Hg2ZnSTe2 (P3m1) | DFT-PBEsol (remark: without LO-TO splitting) | maximum zone-center phonon frequency (no LO-TO splitting): 294 cm⁻¹
Ti3Au5 (P4/mmm) | DFT-PBEsol (remark: without LO-TO splitting) | maximum zone-center phonon frequency (no LO-TO splitting): 242 cm⁻¹
TiNb2Mo6 (P-1) | DFT-PBEsol (remark: without LO-TO splitting) | maximum zone-center phonon frequency (no LO-TO splitting): 268 cm⁻¹
Ni3AuBi8 (R-3) | MACE-MPA-0 (machine-learned potential) (remark: without LO-TO splitting) | maximum zone-center phonon frequency (no LO-TO splitting): 184 cm⁻¹
CuClI (P-1) | DFT-PBEsol (remark: without LO-TO splitting) | maximum zone-center phonon frequency (no LO-TO splitting): 295 cm⁻¹
Pt3Ag2 (I4/mmm) | EAM (force field) (remark: without LO-TO splitting) | maximum zone-center phonon frequency (no LO-TO splitting): 166 cm⁻¹
BaVAs2O8 (C2/m) | CHGNet 0.3.0 (machine-learned potential) (remark: without LO-TO splitting) | maximum zone-center phonon frequency (no LO-TO splitting): 831 cm⁻¹
Ni2Cu13 (P-1) | DFT-PBEsol (remark: without LO-TO splitting) | maximum zone-center phonon frequency (no LO-TO splitting): 263 cm⁻¹
RuPt2Au (R-3m) | DFT-PBEsol (remark: without LO-TO splitting) | maximum zone-center phonon frequency (no LO-TO splitting): 219 cm⁻¹
CoNi2Cu (R-3m) | DFT-PBEsol (remark: without LO-TO splitting) | maximum zone-center phonon frequency (no LO-TO splitting): 298 cm⁻¹
ordered Hf0.5Ti0.5Ni (P21/m) | DFT-PBEsol (remark: without LO-TO splitting) | maximum zone-center phonon frequency (no LO-TO splitting): 256 cm⁻¹
BaPtAl2 (Cmcm) | DFT-PBEsol (remark: without LO-TO splitting) | maximum zone-center phonon frequency (no LO-TO splitting): 337 cm⁻¹
TiCoAl (P63/mmc) | SevenNet-l3i5 (machine-learned potential) (remark: without LO-TO splitting) | maximum zone-center phonon frequency (no LO-TO splitting): 415 cm⁻¹
ZrS2Br2 (C2/m) | rVV10 (remark: without LO-TO splitting) | maximum zone-center phonon frequency (no LO-TO splitting): 516 cm⁻¹
Zr3SnN (Cmcm) | DFT-PBEsol (remark: without LO-TO splitting) | maximum zone-center phonon frequency (no LO-TO splitting): 521 cm⁻¹
Mg2AgInS4 (Cm) | DFT-PBEsol (remark: without LO-TO splitting) | maximum zone-center phonon frequency (no LO-TO splitting): 378 cm⁻¹
CsNa2H3 (Immm) | SevenNet-l3i5 (machine-learned potential) (remark: without LO-TO splitting) | maximum zone-center phonon frequency (no LO-TO splitting): 877 cm⁻¹
Hf4CoAg (P4/mmm) | DFT-PBEsol (remark: without LO-TO splitting) | maximum zone-center phonon frequency (no LO-TO splitting): 178 cm⁻¹
Pd6NiAl2 (Fmmm) | DFT-PBEsol (remark: without LO-TO splitting) | maximum zone-center phonon frequency (no LO-TO splitting): 325 cm⁻¹
Cu2SnCl6 (R3) | SevenNet-l3i5+D3(BJ) (machine-learned potential) (remark: without LO-TO splitting) | maximum zone-center phonon frequency (no LO-TO splitting): 295 cm⁻¹
ordered Hf0.8Zr0.2SSe (Cm) | MACE-MPA-0+D3(BJ) (machine-learned potential) (remark: without LO-TO splitting) | maximum zone-center phonon frequency (no LO-TO splitting): 308 cm⁻¹
Nb2W5 (R-3m) | DFT-PBEsol (remark: without LO-TO splitting) | maximum zone-center phonon frequency (no LO-TO splitting): 245 cm⁻¹
V2Pt3Pd (Cmmm) | MACE-MPA-0 (machine-learned potential) (remark: without LO-TO splitting) | maximum zone-center phonon frequency (no LO-TO splitting): 211 cm⁻¹
Ca2Pt2Sn (Immm) | DFT-PBEsol (remark: without LO-TO splitting) | maximum zone-center phonon frequency (no LO-TO splitting): 205 cm⁻¹